{"compound": "SrIrNiZn", "system": "(112̄0) slab, about 8 Å thick, with ruthenium in place of the outermost iridium", "method": "vdW-DF2", "magnetic moment per atom [Bohr magnetons per atom]": 0.08}
{"compound": "Ba2Pt8As", "space_group": "Cm", "system": "neutral Ba vacancy, 33-atom cell, from the pure elements", "method": "DFT (PBEsol)", "E_form [eV]": 4.85}
{"compound": "MgTi₃O₆", "space_group": "R3̄", "system": "(112̄0)-oriented surface, slab thickness = 7.7 Å", "method": "r2SCAN meta-GGA", "γ_surf [J/m^2]": 1.43}
{"compound": "Ba₄Sr₄Ca₅", "space_group": "P1̄", "system": "neutral Ca_Ba defect, pure-element reservoirs, 26-atom supercell", "method": "r2SCAN meta-GGA", "E_form [eV]": -0.01}
{"compound": "YLuO₃", "space_group": "R3c", "system": "neutral V_Lu defect, pure-element reservoirs, 30-atom supercell", "method": "HSE06 hybrid DFT", "E_form [eV]": 14.12}
{"compound": "MnMoP2", "space_group": "P63/mmc", "system": "(11-20) surface, 4.8 Å film", "method": "DFT (PBEsol)", "γ_surf [J/m^2]": 2.39}
{"compound": "LaPd", "space_group": "Pnma", "method": "TM", "DOS within ~0.4 eV of E_F [states/eV per atom]": 0.780}
{"compound": "LaTiPO", "space_group": "P4/nmm", "system": "Se_P defect, 1 of 8 replaced", "method": "HSE06 hybrid DFT", "DOS within ~0.4 eV of E_F [states/eV per atom]": 0.298}
{"compound": "Sc3Ag4Ge2", "space_group": "P31m", "method": "r2SCAN meta-GGA", "DOS within ~0.4 eV of E_F [states/eV per atom]": 0.441}
{"compound": "NbSe₂IBr", "space_group": "P1̄", "method": "rVV10", "remark": "doubtful", "hole effective mass (harmonic mean over directions) [m_0]": 1.430}
{"compound": "MnFe7", "space_group": "I4/mmm", "method": "HSE06 hybrid DFT", "remark": "doubtful: it includes the strain energy of another functional's geometry", "ΔH_f [eV/atom]": 0.27}
{"compound": "La₄Ni₅PtMn₂Si₈", "space_group": "I4̄2m", "method": "N12", "magnetic moment per atom [Bohr magnetons per atom]": 0.24}